Crystal	Space group	Method	Remark	Compression modulus [GPa]
monoclinic HfZrSb	No. 15	MACE-MPA-0 (machine-learned potential)	-	118
orthorhombic BaMo2O4	No. 63	PET-OMat-S (machine-learned potential)	doubtful: it relaxed to a cell whose proportions differ from the given one's by over 8%	128
rhombohedral Na2CaSnBr6	No. 146	DFT (PBEsol)	-	22
monoclinic W3Ni2	No. 12	HISS	-	303
triclinic TlHGeF6	No. 1	SevenNet-0 (machine-learned potential)	-	11
Cs2SrRuO6	Fm-3m	DFT (PBEsol)	-	76
monoclinic Cu2CdSiS2Te2	No. 5	DFT (PBEsol)	-	69
tetragonal RbK3S2	No. 115	GAM	-	18
cubic Zr3SiC	No. 221	DFT (PBEsol)	-	151
Co3NiAl8	Pm-3m	PET-OMat-S (machine-learned potential)	-	113
tetragonal BaZnGa2Mg	No. 119	SevenNet-0 (machine-learned potential)	-	36
hexagonal TlAgS	No. 187	DFT (PBEsol)	-	49
monoclinic Y5Ge2O12	No. 12	MACE-MPA-0 (machine-learned potential)	-	148
Hf2MoPd	P4/mmm	DFT (PBEsol)	-	170
CaMnCoP2	I-4m2	DFT (PBEsol)	-	106
tetragonal Ni2PdSi2	No. 127	SevenNet-0 (machine-learned potential)	-	182
Hg3CdSeTe3	Pmm2	Stillinger-Weber (force field)	-	44
tetragonal BaPtSnSi2	No. 107	HSE06 hybrid DFT	-	88
monoclinic BAl3P2Sb2	No. 8	PET-OMat-S (machine-learned potential)	-	69
orthorhombic TiV3Rh2Pt2	No. 69	MACE-MPA-0 (machine-learned potential)	-	210
orthorhombic Cs2InGaH4	No. 38	PET-OMAD-S+D3(BJ) (machine-learned potential)	-	18
tetragonal MoRh6Ga	No. 123	DFT (PBEsol)	-	274
tetragonal MgZr2Ti	No. 123	DFT (PBEsol)	-	78
monoclinic InAl7N5As3	No. 6	MACE-MPA-0 (machine-learned potential)	-	118
In2AlAs2P	Cm	DFT (PBEsol)	-	65
triclinic TlIn3H4O4	No. 1	MACE-MPA-0+D3(BJ) (machine-learned potential)	-	33
monoclinic SrPbMgO2ICl	No. 8	MACE-MPA-0 (machine-learned potential)	-	27
rhombohedral HgIn4Sb4Se	No. 160	PET-OMat-S (machine-learned potential)	-	39
tetragonal ZrPt5As	No. 123	PET-OMat-S (machine-learned potential)	-	180
rhombohedral Ga5PAsSb3	No. 160	PET-OMat-S (machine-learned potential)	-	51
monoclinic Os2S5	No. 12	DFT (PBEsol)	-	51
TiAg2	P6/mmm	EAM (force field)	-	116